Sb adatom at a close-packed Rh(100) step / DFT (PBEsol) / minimum Rh distance at the step's foot: 2.66 angstrom / q_B at the foot of the step: 0.44 e / magnitude of the Hirshfeld-partitioned spin moment at the step foot: 0.00 μ_B